DFT results

r²SCAN+rVV10 run on clean (0001) surface of ruthenium, reaction Hf(NMe2)4 → Hf(NMe2)3* + NMe2* (Hf(NMe2)4 = tetrakis(dimethylamido)hafnium) at a full inhibitor layer of diethyl sulfide (bound by Et2S → C2H5S* + C2H5*; 2.5 per nm²), 1.57 nm² cell (remark: an unconfirmed saddle; the inhibitors move aside, over an unknown barrier) finished: partial charge of the reacting Ru atom at the transition state from Bader analysis = 0.22 e, partial charge of the reacting Hf atom at the transition state from Bader analysis = 2.39 e, partial charge of the reacting N atom at the transition state from Bader analysis = -1.09 e